At the r²SCAN level, CeZnGe in P63/mmc shows a sunlight absorbed by an opaque piece of 51 %, a daylight through a 10 nm film of 24 %, a width of hyperbolic range of 0.00 eV and a mean interband ε2 from 800 to 2500 nm of 20.
According to r²SCAN, Heusler SnHfRu2 has a sunlight absorbed by an opaque piece of 51 %, a daylight through a 10 nm film of 18 % and a mean interband ε2 from 800 to 2500 nm of 11.
At the r²SCAN+rVV10 level, Ru2I5Br in No. 38 shows a sunlight absorbed by an opaque piece of 69 %, a daylight through a 10 nm film of 45 %, a width of hyperbolic range of 0.00 eV and a mean interband ε2 from 800 to 2500 nm of 2.4.
At the r²SCAN level, IrSnAgS3 in No. 63 shows a sunlight absorbed by an opaque piece of 64 %, a daylight through a 10 nm film of 35 %, a width of hyperbolic range of 0.00 eV and a mean interband ε2 from 800 to 2500 nm of 5.8.
At the r²SCAN level, antiperovskite AlSm3C shows a sunlight absorbed by an opaque piece of 51 %, a daylight through a 10 nm film of 24 % and a mean interband ε2 from 800 to 2500 nm of 22.
At the r²SCAN+rVV10 level, BaPtTe in P-6m2 shows a sunlight absorbed by an opaque piece of 63 %, a daylight through a 10 nm film of 30 %, a width of hyperbolic range of 0.00 eV and a mean interband ε2 from 800 to 2500 nm of 6.6.
According to r²SCAN+rVV10, SnZrNiSe3 in No. 63 has a sunlight absorbed by an opaque piece of 56 %, a daylight through a 10 nm film of 29 %, a width of hyperbolic range of 0.00 eV and a mean interband ε2 from 800 to 2500 nm of 5.7.
According to r²SCAN, Ba3Al2Si3 in Cmcm has a sunlight absorbed by an opaque piece of 53 %, a daylight through a 10 nm film of 24 %, a width of hyperbolic range of 0.00 eV and a mean interband ε2 from 800 to 2500 nm of 13.
At the r²SCAN level, SnY4Ge2 in No. 122 shows a sunlight absorbed by an opaque piece of 51 %, a daylight through a 10 nm film of 31 %, a width of hyperbolic range of 0.00 eV and a mean interband ε2 from 800 to 2500 nm of 25.
According to r²SCAN, Pd10Mg5Si16 in No. 216 has a sunlight absorbed by an opaque piece of 50 %, a daylight through a 10 nm film of 19 % and a mean interband ε2 from 800 to 2500 nm of 19.
According to r²SCAN+rVV10, Hg4TeSe2S in I-42m has a sunlight absorbed by an opaque piece of 68 %, a daylight through a 10 nm film of 42 %, a width of hyperbolic range of 0.00 eV and a mean interband ε2 from 800 to 2500 nm of 4.3.
At the r²SCAN level, ScCu6O8 in No. 225 shows a sunlight absorbed by an opaque piece of 74 %, a daylight through a 10 nm film of 67 % and a mean interband ε2 from 800 to 2500 nm of 8.1.